Gd3Pt5 [P-62m], 155Gd Mössbauer spectrum | r2SCAN meta-GGA | Gd Mössbauer isomer shift with respect to a source in SmPd3: 0.23 mm/s | signed quadrupole coupling constant (QCC) of Gd: -6.43 mm/s | gadolinium electric field gradient (V_zz): -14.6 ×10²¹ V/m² | gadolinium electric field gradient (EFG) asymmetry parameter: 0.38
Br8In3NaTl4 [R-3m] | HSE06 hybrid DFT | computed energy gap including spin-orbit interaction: 1.85 eV
V2MoMn [Fm-3m] | r2SCAN meta-GGA | mean local plus induced spin moment per V atom: 0.91 Bohr magnetons | mean local plus induced spin moment per Mn atom: 2.31 Bohr magnetons
Br6KNa2Rb3 [C2/m] | r2SCAN+rVV10 | convex hull distance ΔE_hull: 28 meV per atom | atomization energy per atom: 3.11 eV/atom | mass per unit volume: 3.33 g/cm^3
Cd2MnS3 [Cm] | r2SCAN meta-GGA | mean atomic volume: 24.1 Å³/atom
AuNa2Rb3Sb2 [R-3m] | r2SCAN+rVV10 shifted to the HSE06 gap | ordinary refractive index at 589 nm: 3.21 | refractive index for 589 nm light polarised parallel to the c-axis: 4.65
TaON [C2/m] | r2SCAN meta-GGA | average atomic basin volume of tantalum from Bader analysis: 9.8 Å^3 | average atomic basin volume of oxygen from Bader analysis: 15.1 Å^3 | average atomic basin volume of nitrogen from Bader analysis: 14.9 Å^3
Al3AuNi4 [P4/mmm] | r2SCAN meta-GGA | bulk modulus: 180 GPa
Ca3Ni2Si2 [Pbcm] | r2SCAN meta-GGA | nearest-neighbour bond length d(Ni–Si): 2.38 angstrom | nearest-neighbour bond length d(Ca–Ni): 2.85 angstrom | nearest-neighbour bond length d(Ca–Si): 2.87 angstrom
SrRuO4 [I41/amd] | r2SCAN shifted to the HSE06 gap | computed absorption onset energy minus bandgap: 0.18 eV | lowest photon energy with direct absorption coefficient α_dir ≥ 10 μm⁻¹: 2.77 eV | 589 nm absorption coefficient due to k-conserving transitions: 0.00 per μm | ideal solar cell efficiency for a 0.5 μm thick absorber with direct absorption only: 7.6 %
Cs2H6K3Rb [C2/m] | HSE06 hybrid DFT | computed band gap: 3.65 eV
Zn5Ga6Al [C2/m] | r2SCAN meta-GGA | Im ε_inter at ħω = 3 eV: 13 | Im ε_inter at ħω = 5 eV: 1.8
Au8Mg2Pd [C2/m] | r2SCAN meta-GGA | average atomic basin volume of magnesium from Bader analysis: 5.5 Å^3 | average atomic basin volume of palladium from Bader analysis: 18.1 Å^3 | average atomic basin volume of gold from Bader analysis: 19.9 Å^3
Cu2Pd7Zn2 [C2/m] | r2SCAN meta-GGA | Im ε_inter at ħω = 3 eV: 12 | Im ε_inter at ħω = 5 eV: 5.1
Cu2LaMgZn2 [P-3m1] | r2SCAN meta-GGA | per-atom electron population of the occupied La(5d) states: 2.5 | DOS-weighted average of E − E_F over occupied La 5d states: -1.86 eV | per-atom electron population of the occupied La(4f) states: 0.2 | DOS-weighted average of E − E_F over occupied La 4f states: -1.38 eV | per-atom electron population of the occupied Cu(3d) states: 9.8 | DOS-weighted average of E − E_F over occupied Cu 3d states: -3.15 eV
BiCa2Pd2 [Immm] | r2SCAN meta-GGA | Im ε_inter at ħω = 0.5 eV: 9.7 | Im ε_inter at ħω = 0.75 eV: 9.3 | Im ε_inter at ħω = 1 eV: 12 | Im ε_inter at ħω = 1.25 eV: 15 | Im ε_inter at ħω = 1.5 eV: 20 | Im ε_inter at ħω = 2 eV: 18